DFT results

We ran DFT (r2SCAN) on a neutral Ba vacancy (next to 5 Ag and 2 Ga) in Ba4Ag3Ga (space group Pmm2) (32-atom cell) and found that its density of states N(E) averaged over approximately EF ± 0.4 eV is 0.778 states/eV per atom.

We ran r²SCAN+SOC on a neutral Ge vacancy (3-fold site) in Ca3Pt2Rh2Ge4 (space group Immm) (33-atom cell) and found that its density of states N(E) averaged over approximately EF ± 0.4 eV is 0.386 states/eV per atom.

When YGe2 (space group Fddd) is calculated with vdW-DF2, the density of states N(E) averaged over approximately EF ± 0.4 eV is 0.371 states/eV per atom.

We ran LAK on gamma-titanium aluminide and found that its density of states N(E) averaged over approximately EF ± 0.4 eV is 0.776 states/eV per atom.

When a neutral missing copper atom (v(Cu)) in scandium copper oxide ScCu₂O₄ (space group I4₁/a) (28-atom cell) is calculated with hybrid DFT (HSE06), the density of states N(E) averaged over approximately EF ± 0.4 eV is 0.007 states/eV per atom, the net spin magnetization integrated over the cell is 1 μ_B and the maximum spin magnetic moment on a single atom is 0.670 μ_B.

We ran DFT (r2SCAN) on a neutral silver-on-magnesium antisite (Ag(Mg)) in magnesium silver zinc selenide MgAgZn₂Se₄ (space group I4̄2m) (32-atom cell) and found that its density of states N(E) averaged over approximately EF ± 0.4 eV is 0.504 states/eV per atom.

When Sb substituting for Sn in YIn2SnSe4 (space group P2/m) (1 in 4) is calculated with optB88-vdW, the density of states N(E) averaged over approximately EF ± 0.4 eV is 0.254 states/eV per atom.

We ran DFT (r2SCAN) on the nickel gallium oxide Ni₂GaO₄ (space group I4₁/amd) and found that its density of states N(E) averaged over approximately EF ± 0.4 eV is 0.401 states/eV per atom, its spin polarisation in the vicinity of the Fermi level is 95.51 % and its maximum spin magnetic moment on a single atom is 1.353 μ_B.